Simulation summary

[r2SCAN] silicon dangling bond with two Si neighbors and one O neighbor, near the interface between Si(001) and Al2O3, 0.6 Å into the Si from interface 2, the lower (001) face of Si against Al2O3, total charge +1, reaction: Si-H → bare Si + H in a nearby bond (remark: one path at one site in one model; the same calculation in HSE06 missed its lab check): back-reaction barrier, Eb,rev = 0.56 eV
[harmonic transition-state theory on rev-vdW-DF2] reaction HfN* → Hf* + N* on Hf/N-terminated HfN(100) (remark: this method missed its lab check on barriers; the program warned about an electronic state): log10 kf(200 °C) in s⁻¹ = -21.5, log10 kf(300 °C) in s⁻¹ = -15.5, log10 kf(400 °C) in s⁻¹ = -11.4, log10 of the site-normalized backward rate constant in s⁻¹ at unit coverages, 300 °C = 11.5
[ωB97M-V//ωB97X-D3(BJ)] gaseous OsCl4, name: osmium tetrachloride (remark: not checked against measurements): vertical detachment energy of the anion = 4.51 eV
[rev-vdW-DF2//r2SCAN+rVV10] BuOH adsorbed on bare monoclinic WO3(001), not dissociated, surface concentration 0.92E14 cm-2: binding energy to the surface (negative if bound) = -1.33 eV
[LAK + Landauer transport] fcc Cu(111) / 4 atomic planes of hcp Ti(0001) / hcp Ru(0001) junction, bottom-up layer order, 19:13:16 surface meshes in the common cell, largest strain 2.4%, in-plane misorientation of close-packed rows 10° between layers 1 and 2 and 14° between layers 2 and 3 (remark: the same calculation in r2SCAN missed its lab check on sharp joins of pure metals; an idealized interface): ASR (area-specific resistance) = 4.60 fΩ m², average probability that an electron coming from the lower Cu is reflected = 83.3 %, mean electron reflection probability for incidence from the upper Ru = 88.7 %, Landauer G/A = 0.1872 ×10¹⁵ S/m²
[ωB97M-V//PBE0-D3(BJ)] the gas-phase reaction Ti(NEt2)4 + H2 → TiH(NEt2)3 + HNEt2 (remark: not checked against measurements): enthalpy change of the reaction at 298 K = 70.5 kJ/mol, ΔG (298 K, 1 bar) = 50 kJ/mol, ΔG (500 K, 1 bar) = 35 kJ/mol, ΔG (700 K, 1 bar) = 22 kJ/mol
[ωB97M-V//ωB97X-D3(BJ)] gas-phase dissociation AlHMeCl → AlMeCl + H (remark: not checked against measurements): bond cleavage energy at 0 K = 3.63 eV
[LAK on r2SCAN geometries] amorphous Ga2O3, O atom (of a hydroxyl; neighbours Ga at 1.84 Å (which has 4 O), Ga at 1.94 Å (3 O); H at 1.044 Å; 1.04 Å from the defect) at interstitial H (charge -1; as a hydroxyl; nearest metals Ga at 2.5 Å, Ga at 2.6 Å, Ga at 2.6 Å, Ga at 2.7 Å and Ga at 3.0 Å) (remark: such values missed their lab check; a learned potential made the glass; metals trap two of the electrons, and in HSE06 such forms are almost never as stable as charge +1): nuclear quadrupole coupling constant C_Q of ¹⁷O = 5.74 MHz, EFG asymmetry parameter η = 0.52
[r2SCAN+rVV10] amorphous SiO2 film surface with an areal OH density of 4.1/nm², reaction O-H* + AlEt3 → O-AlEt2* + C2H6 (AlEt3 = triethylaluminium) at a full inhibitor layer of (dimethylamino)trimethylsilane (bound by SiMe3(NMe2) + H* → SiC3H9* + C2H7N; 2.8 per nm²), less one molecule per cell,, surface cell area 1.45 nm² (remark: one patch of a glass that a learned potential made; the slab has a lower form): reacting H···C separation at the transition state = 1.64 Å, shorter active Al-O distance in the transition state = 1.97 Å, longer reacting Al-O distance at the transition state = 2.94 Å, reacting O···H separation at the transition state = 1.09 Å, reacting Al···C separation at the transition state = 2.11 Å
[DD-RSH-CAM] rutile germanium(IV) oxide in #136, Ge-site Pb (Pb_Ge): d_min(Pb–O), q = +2 = 1.95 Å, off-center displacement of Pb (charge state +2) = 0.47 Å, d_min(Pb–O), q = 0 = 2.06 Å, off-center displacement of Pb (charge state 0) = 0.00 Å
[HSE06+rVV10 on r2SCAN+rVV10 geometries] single Ti atom on unsupported 1H-phase WSe2 monolayer with one substitutional O at an upper-face Se site (remark: not checked against measurements; a trap on the path costs more to leave; from below, a trap on the path costs more to leave; assumes that the spin changes freely): energy barrier for penetration through the sheet from above, measured from the landing site = 2.20 eV, Eb(bottom→top) through the sheet, referenced to the landing site = 0.83 eV
[PBEsol] alpha-aluminium, substitutional Ge (Ge_Al) (remark: this method missed its lab check): relaxation volume = 1.8 Å3, biaxial strain coefficient of the formation energy, (111) plane, tensile strain positive = -10 meV/%, strain derivative of the defect formation energy under uniaxial tension along [100] = -3 meV/%
[transition-state theory on r2SCAN+rVV10 (no better than guessing on published processes)] bare (100)-oriented TiN relative to amorphous Si3N4 with surface group densities of 4.3 nm⁻² for NH2 and 4.3 nm⁻² for NH, initial uptake of bis(ethylcyclopentadienyl)ruthenium after the inhibitor N,N-dimethylaniline (100 Pa; a full layer wherever it stays), p_precursor = 10 Pa (remark: this method missed its lab check on sticking probabilities; first steps on ideal surfaces, not a film's selectivity; one patch of a glass that a learned potential made; the slab has a lower form; this approach missed its lab check on selectivity): log10(rate on TiN(100) / rate on Si3N4) at 350 °C = -4.5
[r2SCAN with half a core hole] amorphous In-Ga-Zn oxide (In:Ga:Zn = 2:1:1), O atom (of a hydroxyl; neighbours Zn at 2.01 Å (which has 4 O), In at 2.22 Å (6 O), In at 2.37 Å (7 O); H at 0.967 Å; 0.97 Å from the defect) at interstitial H (charge +1; as a hydroxyl; nearest metals Zn at 2.3 Å, In at 2.6 Å, In at 2.7 Å, In at 2.9 Å and In at 2.9 Å), 1 eV broadening, energy scale calibrated to ZnO's measured peak (remark: such values missed their lab check; a learned potential made the glass): energy position of peak 5 of 5 in the O K-edge X-ray absorption near-edge structure = 545.8 eV
[ωB97M-V//ωB97X-D3(BJ)] the gas-phase dissociative ionization e⁻ + CoCl2(OMe2) → CoCl2 + Me2O⁺ + 2 e⁻ (remark: not checked against measurements): Eth (thermochemical, 0 K) = 10.61 eV
[HSE06//r2SCAN+rVV10] hydroxylated monoclinic HfO2(-111), with 2.3 terminal OH and 2.3 bridging OH per nm², after adsorbing 1.5 HF per nm², removal of one surface atom as H2O(g), 1.31 nm² cell (remark: not checked against measurements; an upper bound): energy required for removal at the least strongly held site found, any ligands being taken from the surface = 0.98 eV
[ωB97M-V//ωB97X-D3(BJ)] gaseous GeMe2(OtBu), name: (tert-butoxo)dimethylgermanium (remark: not checked against measurements): adiabatic ionisation potential (AIP) = 6.09 eV
[scalar-relativistic LDA] neutral Mo atom interacting with a neutral Hf atom in vacuum, lowest-lying state found, measured from the free-atom dissociation limit (remark: not checked against measurements): pair potential V(r) at r = 0.35 Å = 10109.0 eV, pair potential V(r) at r = 0.4 Å = 6918.6 eV, pair potential V(r) at r = 0.45 Å = 4845.5 eV, pair potential V(r) at r = 0.5 Å = 3405.9 eV, pair potential V(r) at r = 0.6 Å = 1778.6 eV, pair potential V(r) at r = 0.7 Å = 1003.6 eV
[HSE06] V_O near the a-Al2O3/a-InGaZnO4 interface, interface 1, depth 0.6 Å into a-Al2O3, 3 aluminum neighbors (remark: one site in one model; one charge is only metastable; not converged with the cell's size; a lower structure may be missing; this method missed its lab check; includes rebonding): configuration-coordinate difference ΔQ between the +2 and 0 charge states = 17.7 amu^½ Å
[r2SCAN] amorphous oxide with a metal composition of In:Ga:Zn = 5:1:6, In atom (bonded to 5 O; to 6 O without the defect; 3.26 Å from the defect) at interstitial H (charge -1; as a hydroxyl; nearest metals Zn at 2.3 Å, Zn at 2.4 Å, Zn at 2.8 Å, Zn at 2.8 Å and In at 2.8 Å) (remark: such values missed their lab check, which had only other elements; a learned potential made the glass; it may ionize in a larger cell; metals trap two of the electrons, and in HSE06 such forms are almost never as stable as charge +1; includes a lasting rearrangement of the glass): ¹¹⁵In nuclear quadrupole coupling constant (C_Q) = 289 MHz, EFG asymmetry parameter η = 0.51
[LC-ωPBE-D3(BJ)/SMD//B3LYP-D4] Si–N bond rupture upon HCl attack on the silicon nitride model compound Si(NH2)2F-NHSiH3 in aqueous media, associative mechanism, 3 additional explicit waters, preformed etchant complex at 1 mol/L (remark: this method missed its lab check; probably overstates the barrier, as another protonated group would leave first; ωB97M-V's Si-N barriers are far below those from measured etch rates): Gibbs free energy of activation ΔG‡ at 25 °C for the greatest climb from the reactants or any previously reached minimum (whether or not on the path) = 121.7 kJ/mol, log₁₀(k_TST/s⁻¹) per bond (25 °C, [preassociated etchant] = 1 M) = -8.5
[ωB97X-D3(BJ)] gaseous HfF2(NH3), name: amminedifluorohafnium: Hirshfeld atomic charge of Hf = 0.34 e, Hirshfeld charge on each F atom = -0.29 e, net Hirshfeld charge on coordinated NH₃ = 0.25 e
[r2SCAN (VASP)] InP (indium monophosphide) in #216, Tl_In at the ISF on the (111) plane, q = 0 (remark: not checked against measurements): E_seg at the site nearest the fault plane, negative for binding = 0.008 eV, E_seg at the most stable site near the fault, negative for binding = 0.000 eV
[r2SCAN] amorphous In-Ga-Zn oxide (In:Ga:Zn = 5:1:3), Zn atom (bonded to 4 O; 2.81 Å from the defect) at interstitial H (charge -1; as H on metal; nearest metals Zn at 1.7 Å, Ga at 1.7 Å, Zn at 2.8 Å, Zn at 2.9 Å and Ga at 3.1 Å) (remark: not checked against measurements; a learned potential made the glass; usually not the lowest form at this charge; includes a lasting rearrangement of the glass; without the cell's charged background, about 0.2 eV higher per unit of positive charge; with the core hole its sign may differ): initial-state ΔBE(Zn 1s) vs. the Zn mean in the defect-free film = 0.08 eV, Zn 1s binding energy shift in the initial-state approximation, relative to the same atom without the defect = 0.09 eV
[optB88-vdW//rev-vdW-DF2] an adlayer of OH on Ru/Si-terminated CsCl-type RuSi(110), 0.97 nm² cell (remark: not checked against measurements): mean energy of formation per adsorbate from H2O(g) and H2(g) at 1.0 per nm² = -0.59 eV, mean energy of formation per adsorbate from H2O(g) and H2(g) at 4.1 per nm² = -0.63 eV, mean energy of formation per adsorbate from H2O(g) and H2(g) at 6.2 per nm² = -0.61 eV, mean energy of formation per adsorbate from H2O(g) and H2(g) at 8.2 per nm² = -0.60 eV, mean energy of formation per adsorbate from H2O(g) and H2(g) at 10.3 per nm² = -0.53 eV
[HSE06-D3//r2SCAN+rVV10] HNMe2 adsorbed on Si(100)-(2×1), with one F on each dimer atom, not dissociated, surface concentration 0.85E14 cm-2 (remark: not checked against measurements): binding energy to the surface (negative if bound) = -0.73 eV
[PBEsol on r2SCAN+rVV10 geometries] a free film of rock salt (Fm-3m) AlN, bare, from bulk and surface energies alone (remark: the same calculation in r2SCAN+rVV10 missed its lab check; rough under about 2 nm): thickness below which it is more stable than the wurtzite (P63mc) phase (at that phase's density) = 1.1 nm
[r2SCAN+rVV10] ZB Al0.75Sc0.25N containing 33.3% gallium (cation basis), fully relaxed, single Al20Ga16Sc12N48 SQS: lattice parameter a = 4.531 Å
[HSE06 on r2SCAN geometries] amorphous oxide with a metal composition of In:Ga:Zn = 4:1:1, In atom (bonded to 6 O; 2.23 Å from the defect) at an O vacancy (charge +2; the missing O was bonded to 3 In and 1 Ga; nearest metals In at 2.2 Å, In at 2.3 Å, In at 2.4 Å, Ga at 2.4 Å and In at 3.1 Å) (remark: such values missed their lab check, which had only other elements; a learned potential made the glass): ¹¹⁵In nuclear quadrupole coupling constant (C_Q) = -239 MHz
[HSE06 on r2SCAN geometries] one extra Bi atom in organosilicate glass (SiCOH) with a 1:1 methyl:Si ratio, midgap Fermi level (remark: not checked against measurements; the glass is a bond-switching model): charge state with the lowest formation energy = 0.00 e
[PBEsol] polar orthorhombic (Pca21) ZrO2 with Ca on 3.12% of the cation sites and Nb on 6.25% of the cation sites, stress-free, one quasi-random Zr29Nb2CaO64 cell (remark: not checked against measurements): average high-frequency dielectric constant ε∞ = 5.58
[r2SCAN+rVV10] initially bare a-InGaZnO4 after replacement of 1.7 O/nm² with Cl (2 Cl per O replaced), 1.16 nm² supercell (remark: from a provisional projection; one patch of a glass that a learned potential made): avg. ICOHP (Ga–O back bonds, intact), before modification, surface Ga binding 1 added Cl = -5.45 eV, mean ICOHP of remaining gallium–oxygen back bonds after the modification at surface Ga attached to 1 added Cl = -5.76 eV